Simulation summary

formula	case	method	remark	calculated band gap of the undoped host [eV]
bulk AlN (P63mc) in which sulfur occupies 2.78% of the nitrogen positions (impurity density 1.3×10²¹ cm⁻³)	periodic array of neutral dopants, at the undoped r2SCAN lattice, site symmetry m, no spin-orbit coupling	HSE06 on r2SCAN geometries	not checked against measurements	5.582
chlorine-doped rutile GeO₂ (P42/mnm), 1.04% O-site substitution, 7.5×10²⁰ cm⁻³	periodic array of neutral dopants, at the undoped r2SCAN lattice, no spin-orbit coupling	LAK on r2SCAN geometries	not checked against measurements	2.869
Zn2SnO4 (P4122) with H on 1.56% of the O sites (7.7×10²⁰ cm⁻³)	periodic array of neutral dopants, site beside 3 Zn and 1 Sn, at the undoped r2SCAN lattice, site symmetry 1, no spin-orbit coupling	DFT (r2SCAN)	not checked against measurements	2.006
As-doped ZnSe (F-43m, 6.9×10²⁰ cm⁻³, 3.12% of Se sites substituted)	periodic array of neutral dopants, at the undoped r2SCAN lattice, no spin-orbit coupling	LAK on r2SCAN geometries	not checked against measurements	2.323
3C-SiC (F-43m) with Tl on 3.12% of the C sites (1.5×10²¹ cm⁻³)	periodic array of neutral dopants, at the undoped r2SCAN lattice, no spin-orbit coupling	LAK on r2SCAN geometries	not checked against measurements	2.134
3C-SiC (F-43m) with Se on 6.25% of the C sites (3.0×10²¹ cm⁻³)	periodic array of neutral dopants, at the undoped r2SCAN lattice, no spin-orbit coupling	DFT (r2SCAN)	not checked against measurements	1.720
Mg-doped AlP (F-43m, 6.25% of Al sites substituted, 1.5×10²¹ cm⁻³)	periodic array of neutral dopants, at the undoped r2SCAN lattice, no spin-orbit coupling	DFT (r2SCAN)	not checked against measurements	1.933
InGaZnO4 (R3m) with V on 11.1% of the Ga sites (1.4×10²¹ cm⁻³)	crystal with Ga and Zn in separate layers, periodic array of neutral dopants, at the undoped r2SCAN lattice, site symmetry m, no spin-orbit coupling	HSE06 on r2SCAN geometries	not checked against measurements	2.995
Se-doped GaP (F-43m, 3.9×10²⁰ cm⁻³, 1.56% of P sites substituted)	periodic array of neutral dopants, at the undoped r2SCAN lattice, no spin-orbit coupling	TASK on r2SCAN geometries	not checked against measurements	2.368
GaSb (F-43m) with Cd on 3.12% of the Ga sites (5.5×10²⁰ cm⁻³)	periodic array of neutral dopants, at the undoped r2SCAN+rVV10 lattice, no spin-orbit coupling	TASK on r2SCAN geometries	not checked against measurements	0.891
Si₃Ge in the P-4m2 structure with 0.521% substitution of Si by In (1.9×10²⁰ cm⁻³)	ordered alloy, periodic array of neutral dopants, site beside 2 Si and 2 Ge, at the undoped r2SCAN lattice, site symmetry mm2, no spin-orbit coupling	LAK on r2SCAN geometries	not checked against measurements	0.929
Se-doped AlP (F-43m, 6.25% of P sites substituted, 1.5×10²¹ cm⁻³)	periodic array of neutral dopants, at the undoped r2SCAN lattice, no spin-orbit coupling	DFT (r2SCAN)	not checked against measurements	1.933